- Al2S2ClBr (Cm, no. 8): HSE06+D3 crystal density 2.429 g/cm³, mean nearest-neighbor separation 2.206 angstrom, lattice parameter a 14.13 angstrom, lattice constant b 3.671 angstrom, c 6.730 angstrom, cell angle beta (conventional cell) 113.9 °
- KMgSb (P6_3/mmc, no. 194): r2SCAN meta-GGA crystal density 2.953 g/cm³, mean nearest-neighbor separation 3.121 angstrom, lattice parameter a 4.816 angstrom, average of the 3 shortest interatomic distances from the Mg site 2.781 angstrom
- Sn2SeS3 (R-3m, no. 166): HSE06 hybrid DFT crystal density 4.667 g/cm³, mean nearest-neighbor separation 2.592 angstrom, lattice parameter a 7.518 angstrom, c 18.00 angstrom, average bond length from S to its 3 closest atoms 2.574 angstrom, average bond length from Se to its 3 closest atoms 2.688 angstrom
- famatinite-type In3GaAs4: r2SCAN meta-GGA crystal density 5.496 g/cm³, mean nearest-neighbor separation 2.536 angstrom, lattice parameter a 6.000 angstrom, c 11.98 angstrom, average of the 4 shortest interatomic distances from the As site 2.599 angstrom
- In2GaAsP2 (Imm2, no. 44): r2SCAN meta-GGA crystal density 4.894 g/cm³, mean nearest-neighbor separation 2.445 angstrom, lattice parameter a 4.115 angstrom, lattice constant b 12.31 angstrom, c 5.841 angstrom, average of the 4 shortest interatomic distances from the P site 2.506 angstrom
- La2MoWN6 (Pm, no. 6): HSE06 hybrid DFT crystal density 8.169 g/cm³, mean nearest-neighbor separation 1.982 angstrom, lattice parameter a 5.678 angstrom, lattice constant b 3.910 angstrom, c 5.875 angstrom, cell angle beta (conventional cell) 90.77 °
- CaAu2Sn2 (I4/mmm, no. 139): r2SCAN meta-GGA crystal density 9.056 g/cm³, mean nearest-neighbor separation 2.906 angstrom, lattice parameter a 4.689 angstrom, c 11.20 angstrom, average of the 5 shortest interatomic distances from the Sn site 2.745 angstrom
- InGa2AlN2Sb2 (Pm, no. 6): r2SCAN meta-GGA crystal density 5.701 g/cm³, mean nearest-neighbor separation 2.151 angstrom, lattice parameter a 7.324 angstrom, lattice constant b 3.173 angstrom, c 7.326 angstrom, cell angle beta (conventional cell) 109.0 °